When a surface O atom (bonded to H and Sn, and to In of the adsorbate; 0.1 Å above the adsorbate-free surface's top heavy atom; one of 2 alike) beside the adsorbed product of the step O-H* + O-InMe2* → (O)2InMe* + CH4 (earlier: InMe3 binds at O-H and loses Me as CH4) on hydroxylated rutile SnO$_{2}$(110) slab, 4.7 terminal OH and 4.7 μ-OH per nm² (coverage = 0.78/nm2) is calculated with PBEsol ΔSCF on r2SCAN+rVV10 geometries (remark: its lab check passed, but had no case like this; the product may have lower forms), the O 1s binding energy (referenced to the vacuum level of the adsorbate-free surface, calibrated to one measured line) is 537.06 eV and the binding energy offset of the oxygen 1s photoemission peak from the substrate's own peak is 1.12 eV.

We ran PBEsol on HSE06 geometries on the Lu$_\text{Hf}$-Ti$_\text{Hf}$ complex in m-HfO$_{2}$ (charge 0, spin 1/2, about C1 symmetry, nucleus: Hf with 7 O at 2.04 to 2.27 Å, 2.27 Å from the atom with the most spin) (remark: hardly checked against measurements for such a metal; the isotropic part lacks core polarization) and found that its Hf-177 isotropic HFCC is -10.2 MHz and its axial part (A∥ − A$_{iso}$)/2 of the ¹⁷⁷Hf hyperfine tensor is -0.35 MHz.

We ran r2SCAN meta-GGA on the N$_\text{O}$-N$_\text{O}$ complex in HfZrO$_{4}$ [Pc, No. 7] (ordered phase of the alloy, minimum-energy defect configuration at each q) (remark: the supercell may bias an open shell's anisotropy; not checked against measurements) and found that its lowest of the three principal elastic dipole components, charge +1, Fermi level pinned to the VBM (positive = lattice dilation) is 1.9 eV, its middle eigenvalue of the elastic dipole tensor, charge state +1, E$_{F}$ at the valence band maximum (positive for lattice expansion) is 7.7 eV and its largest principal value of the elastic dipole tensor in charge state +1 with the Fermi level at the VBM (positive for lattice expansion) is 14.3 eV.

We ran RPBE on rescaled r2SCAN geometries on the Mn-F complex formed by replacing two Cu atoms with one Mn and one F in Cu [Fm-3m, No. 225] (supercell with 108 lattice sites) (remark: not checked against measurements; only an order of magnitude, with no vibrational entropy) and found that its log₁₀ K$_{pair}$ at 100 °C (dilute-limit equilibrium ratio of pair concentration to the product of isolated-solute concentrations, all per host atom) is 3.5 and its log₁₀ K$_{pair}$ at 400 °C (dilute-limit equilibrium ratio of pair concentration to the product of isolated-solute concentrations, all per host atom) is 1.8.

When the reaction O-Si(OEt)3* + OH → O-Si(OEt)2(OCHMe)* + H2O (hydrogen abstraction by a radical; following O-H* + Si(OEt)4 → O-Si(OEt)3* + EtOH; the grafted Si is bonded to one O of the surface) on α-cristobalite SiO2(101) with 4.9 single silanols per nm² (1.63 nm² cell) is calculated with r2SCAN+rVV10, the theoretical electronic gap of the thin slab model with its surface states prior to the reaction step is 6.05 eV and the theoretical HOMO–LUMO gap of the thin slab after reaction (including surface states, any gaseous by-product removed) is 2.91 eV.

When the oxidation of SiH$_{2}$(SiH$_{3}$)-SiH$_{3}$ (a cluster analogue of silicon) at its Si-Si linkage by H$_{2}$O$_{2}$ plus HCl in aqueous media (+3 explicit H2O, [preassociated etchant] = 1 M, one-step oxidation) is calculated with ωB97M-V/SMD//B3LYP-D4 (remark: this method missed its lab check), the log₁₀(k$_{TST}$/s⁻¹) per bond (25 °C, [preassociated etchant] = 1 M) is -10.6.

We ran rev-vdW-DF2//r2SCAN+rVV10 on the etch step *Mo + *NH2 + HF(g) → *Mo-F + NH3(g) (HF turning NH2 into NH3; once the site has reacted with 2 HF) on pristine β-Mo$_{2}$N(001) (1.44 nm² slab cell) (remark: not checked against measurements; a barrierless path may exist; a higher saddle may lie on the way; its electronic state is in doubt; r2SCAN+rVV10's magnetism here may be an artefact; the surface is metastable, as it has a lower form) and found that its forward activation barrier starting from the adsorbed reactant is 0.44 eV, its relative energy of the transition state, with the separated reactants as zero is -0.34 eV and its reverse activation energy from the adsorbed products is 1.04 eV.

We ran PBEsol ΔSCF on HSE06 geometries on a Si atom (bonded to 4 N at 1.68 to 1.79 Å; 2.3 Å from the defect's centre; 1.0 Å into the amorphous Si3N4 from the interface) at interstitial H (charge +1; 0.4 Å into the Si from the interface) in a stack of Si$_{3}$N$_{4}$/Si(001) (remark: atoms' shifts narrowly missed their lab check; one small model of the interface; the frozen core made Si's shifts 12% too large in test molecules) and found that its Si 2p core-level shift relative to the same atom in the defect-free structure is 0.72 eV, its Si 2p chemical shift due to initial-state effects, relative to the same atom in the defect-free system is 0.71 eV and its ΔE$_{B}$^final(Si 2p), screening term only, vs. the same atom without the defect is 0.01 eV.

We ran r2SCAN meta-GGA on an O atom (bonded to 2 In and 2 Ga; 2.37 Å from the defect) at interstitial H (charge -1; as H on metal; nearest metals Zn at 1.7 Å, Ga at 1.8 Å, In at 2.6 Å, Ga at 3.0 Å and Zn at 3.0 Å) in amorphous 2:1:3 indium-gallium-zinc oxide (remark: such values missed their lab check; a learned potential made the glass; usually not the lowest form at this charge; the sign means little, as η is near 1) and found that its oxygen-17 quadrupolar coupling C_Q is -2.77 MHz and its EFG asymmetry parameter η is 1.

We ran r2SCAN meta-GGA on a freestanding 1.28-nm-thick (100)-oriented thin film of NiSi [Pnma, No. 62] (20 atomic layers, Si termination top and bottom, bulk-truncated d$_{12}$(Si–Ni) = 0.87 Å, ordered H adatoms (5.4 nm⁻²) on the top face only) (remark: this method missed its lab check on elements' work functions) and found that its WF (avg. of top and bottom faces) is 4.93 eV.

We ran optB88-vdW//rev-vdW-DF2 on the reaction HCOOH* → COOH* + H* on Rh(211) precovered with 1.7 acac per nm² (1.78 nm² cell, acac: acetylacetonate) (remark: the same calculation in rev-vdW-DF2 missed its lab check on clean surfaces' barriers; any barrier to entering the layer is left out; no saddle, as the path falls straight to the products) and found that its barrier along the proposed path, relative to the gas-phase reactant is -0.71 eV.

When Ge solute in HfN [Fm-3m, No. 225] (chemical-potential range limited by precipitation of the pure elements or by vacancies forming spontaneously, without other compounds as competing phases) is calculated with r2SCAN meta-GGA (remark: not checked against measurements), the activation energy for interstitial diffusion at equilibrium under Hf-rich conditions, referenced to the most stable site is 8.95 eV and the activation energy for interstitial diffusion at equilibrium under N-rich conditions, referenced to the most stable site is 8.07 eV.

We ran rev-vdW-DF2 on a 5-atom tin nucleus on the clean GaAs(110) surface (most stable configuration found, no reaction with the surface) (remark: the same calculation in r2SCAN+rVV10 missed its lab check; the program warned about an electronic state; the flat form isn't level) and found that its E$_{b}$/n relative to isolated gas-phase atoms (positive = bound) is 3.08 eV.

When Al on Si's site next to Si on Hf's site in HfSiO4 [I41/amd] (charge -1) is calculated with r2SCAN meta-GGA, the Bader partial charge q on one oxygen atom lying 0.2 Å from the defect center is -1.56 e, the Bader partial charge q on one silicon atom lying 1.7 Å from the defect center is 3.19 e, the avg. Bader charge (3 O sites, 2.6 Å from defect center) is -1.59 e, the Bader partial charge q on one hafnium atom lying 2.6 Å from the defect center is 2.71 e, the avg. Bader charge (3 O sites, 2.7 Å from defect center) is -1.45 e and the avg. Bader charge (2 O sites, 3.0 Å from defect center) is -1.42 e.

We ran ωB97X-D3(BJ) on the reactant complex of the gas-phase abstraction Ru(cod)(CO)3 + OH → Ru(cyclo[CH2CH2CHCHCH2CHCHCH])(CO)3 + H2O (doublet; cod: 1,5-cyclooctadiene) and found that its r_C–H (bond cleaved in the reaction) is 1.10 Å, its C-H MBO (bond broken on reaction) is 0.92, its O–H separation for the bond created by the reaction is 2.22 Å and its O–H Mayer BO (bond made in the reaction) is 0.00.

When an N atom (bonded to 3 Si at 1.72 to 1.75 Å; 0.0 Å from the defect's centre; 0.2 Å into the Si0.75Ge0.25 from the interface) at an N dangling bond (backed by two Si) (charge 0; spin moment 1 μB; 0.2 Å into the Si0.75Ge0.25 from the interface) in a stack of nitrided SiO$_{2}$ on Si$_{0.75}$Ge$_{0.25}$(110) coherently strained to Si is calculated with HSE06 ΔSCF (remark: atoms' shifts narrowly missed their lab check; one small model of the interface; the mean of any spin-split line; the defect has rebonded away from its first site), the nitrogen 1s core-electron binding energy (ref. Si$_{0.75}$Ge$_{0.25}$ VBM, single-line experimental calibration) is 397.16 eV.

When an O atom (bonded to 3 In at 2.05 to 2.17 Å) in amorphous 2:3:1 indium-gallium-zinc oxide (undefected host, quenched structure no. 8) is calculated with r2SCAN meta-GGA (remark: such values missed their lab check; a learned potential made the glass), the oxygen-17 quadrupolar coupling C_Q is 5.72 MHz and the EFG asymmetry parameter η is 0.23.

When the abstraction reaction SiCl(CH$_{3}$)$_{3}$ + Br → SiCl(CH$_{2}$)(CH$_{3}$)$_{2}$ + HBr in the gas phase is calculated with ωB97X-D3(BJ), the reacting C-H bond length in reactant 1 is 1.10 Å, the C–H Mayer bond order in the first reactant (reacting bond) is 0.93 and the Hirshfeld partial charge on C at the reaction center of the first reactant is -0.24 e.

We ran DFT (PBEsol) on the band of the Ge-H stretch of GeH bonded to three Si (one mode per cell) at the reacting site after the step Si-H* + Hf(NEtMe)4 → Si-Hf(NEtMe)3* + HNEtMe on (2×1)-reconstructed Si$_{0.5}$Ge$_{0.5}$(100) surface with each dimer atom capped by a single H (1.2 nm² per periodic cell) (remark: one random arrangement of the alloy; the product may have lower forms) and found that its average bond length for the stretching mode is 1.554 Å.

We ran HSE06 on r2SCAN geometries on a Ga atom (bonded to 5 O at 1.85 to 2.10 Å) in amorphous In-Ga-Zn oxide (In:Ga:Zn = 1:4:1) (defect-free, quenched sample 4) (remark: such values missed their lab check; a learned potential made the glass) and found that its C_Q (e²qQ/h) of ⁷¹Ga is -19.1 MHz.

We ran RPBE on a 6-atom Sb cluster on TiN(111), with a full layer of O in the places of the next N (lowest form found, unreacted with the surface) (remark: the same calculation in r2SCAN+rVV10 missed its lab check; a cluster changed between flat and heaped in this method; an idealized termination; the flat form isn't level) and found that its average adatom–adatom binding energy per atom of the cluster, isolated-adatom reference (positive = attractive) is 1.75 eV, its E_(N−1) + E$_{1}$ − E$_{N}$ (adsorbed clusters and isolated adatom) is 1.31 eV, its E$_{b}$/n relative to isolated gas-phase atoms (positive = bound) is 1.98 eV, its fragmentation energy, N → 4 + 2 atoms, both fragments adsorbed is 0.86 eV and its fragmentation energy, N → 3 + 3 atoms, both fragments adsorbed is 1.04 eV.

When the Co$_\text{Ir}$ defect in IrO$_{2}$ [P4$_{2}$/mnm, No. 136] (chemical-potential range limited by precipitation of the pure elements or by vacancies forming spontaneously, without other compounds as competing phases) is calculated with r2SCAN meta-GGA (remark: not checked against measurements), the defect formation energy of dissolved Co, Ir-rich chemical potentials, bulk Co reference is -0.70 eV and the defect formation energy of dissolved Co, O-rich chemical potentials, bulk Co reference is -3.56 eV.

We ran DD-RSH-CAM on the B$_\text{O}$ defect in MgZnO$_{2}$ [Pmc2$_{1}$, No. 26] (ordered alloy, lattice site 2a, coordination shell Mg ×2, Zn ×2 at avg. 1.98 Å) (remark: a further charge may be stable) and found that its highest stable defect charge state is 5 e and its lowest value of q among the stable charge states is -1 e.

We ran r2SCAN+rVV10 on the reaction Si-O + H2S → Si-SH + H-O of one molecule with one Si-O bond in porous organosilicate glass (SiCOH) with two methyl groups to three Si (modelled as Si27C18O45H54) (at one 1.63 Å bond picked for a low transition state, with the attacked Si bonded to 3 O and 1 C, and the leaving O to 2 Si at an angle of 144° to the bond, before the molecule comes) (remark: the glass is a bond-switching model) and found that its net Bader charge of the silicon atom under attack is 3.16 e and its Bader effective charge of the departing O atom is -1.65 e.

We ran RPBE//r2SCAN+rVV10 on the ligand transfer F* + GaCl3 → Cl* + GaFCl2, which hands Cl to a top Li atom (originally bonded to 5 F) on LiF(100) facet (1.18 nm² slab cell) (remark: not checked against measurements; the product has a lower form) and found that its E$_{rxn}$, isolated reactants to isolated products is 1.86 eV.

When an O atom (neighbours Ga at 1.90 Å (which has 4 O), In at 2.06 Å (4 O), In at 2.16 Å (5 O); 2.0 Å from the defect) at an O vacancy holding one H (charge -1; as H on metal; the missing O was bonded to 3 In and 1 Ga; nearest metals In at 1.9 Å, Ga at 2.1 Å, In at 2.1 Å, In at 2.6 Å and In at 3.3 Å) in amorphous indium-gallium oxide (2:1 In:Ga) is calculated with HSE06 on r2SCAN geometries (remark: such values missed their lab check; a learned potential made the glass; the structure isn't a minimum in HSE06; it may ionize in a larger cell; metals trap two of the electrons, and in HSE06 such forms are almost never as stable as charge +1; the sign means little, as η is near 1), the oxygen-17 quadrupolar coupling C_Q is -5.22 MHz and the EFG asymmetry parameter η is 0.96.

When Hf on Al's site next to Mg on Al's site in wurtzite AlN [P63mc] (charge -1, spin 1/2, about Cs symmetry) is calculated with HSE06 hybrid DFT, the N↑ − N↓ summed over all Al atoms is 0.37 electrons, the N↑ − N↓ summed over all Hf atoms is 0.32 electrons, the N↑ − N↓ summed over all Mg atoms is 0.00 electrons and the N↑ − N↓ summed over all N atoms is 0.32 electrons.

When an O atom (neighbours Ga at 1.88 Å (which has 4 O), Zn at 1.94 Å (4 O), Zn at 2.05 Å (4 O), Zn at 2.27 Å (4 O); 2.79 Å from the defect) at an O vacancy (charge +2; the missing O was bonded to 4 Zn; nearest metals Zn at 2.1 Å, Zn at 2.6 Å, Zn at 2.7 Å, Zn at 2.8 Å and Zn at 3.4 Å) in amorphous gallium-zinc oxide (1:5 Ga:Zn) is calculated with r2SCAN meta-GGA (remark: not checked against measurements; a learned potential made the glass; without the cell's charged background, about 0.2 eV higher per unit of positive charge; with the core hole its sign may differ), the ΔE$_{B}$(O 1s, initial state) with respect to the pristine-film O average is 0.20 eV and the initial-state O 1s core-level shift (CLS) from the same atom's binding energy in the pristine structure is 0.57 eV.

When the first transition state in the aqueous cleavage of the Si-C bond of Si(OH)3-CH2F (a cluster model of a low-k film, as made or after a plasma) by F⁻ (3 further explicit waters, etchant at 1 mol/L, associative path; at this point: Si-F forms) is calculated with ωB97M-V/SMD//B3LYP-D4, the WBI(Si–C_leaving) is 0.73, the IAO net charge q(Si) of the central atom is 1.81 e, the leaving-carbon IAO charge is -0.38 e and the Wiberg bond order (WBO) of the forming silicon–fluorine bond is 0.18.

When an O atom (bonded to 3 In; 1.61 Å from the defect) at interstitial H (charge +1; as a hydroxyl; nearest metals In at 2.5 Å, In at 2.6 Å, In at 2.7 Å, In at 2.8 Å and In at 2.9 Å) in amorphous In$_{2}$O$_{3}$ (a-In$_{2}$O$_{3}$) is calculated with r2SCAN meta-GGA (remark: such values missed their lab check; a learned potential made the glass), the oxygen-17 quadrupolar coupling C_Q is 3.35 MHz and the EFG asymmetry parameter η is 0.48.

We ran r2SCAN meta-GGA on an O atom (bonded to 2 In and 2 Zn; 2.72 Å from the defect) at interstitial H (charge -1; as H on metal; nearest metals In at 1.9 Å, Zn at 2.0 Å, In at 2.2 Å, In at 3.2 Å and In at 3.2 Å) in amorphous indium-zinc oxide (1:2 In:Zn) (remark: such values missed their lab check; a learned potential made the glass; usually not the lowest form at this charge) and found that its oxygen-17 quadrupolar coupling C_Q is 2.80 MHz and its EFG asymmetry parameter η is 0.69.

When the reaction CH3CH2CH2C* → CH3CH2CHC* + H* on Al/Ru-terminated RuAl(110) is calculated with harmonic transition-state theory on RPBE//rev-vdW-DF2, the lg(k$_{fwd}$/s⁻¹) at 200 °C is 8.2, the lg(k$_{fwd}$/s⁻¹) at 300 °C is 9.1, the lg(k$_{fwd}$/s⁻¹) at 400 °C is 9.7 and the log10 k$_{b}$ (s⁻¹ per site, unit coverages) at 300 °C is 8.7.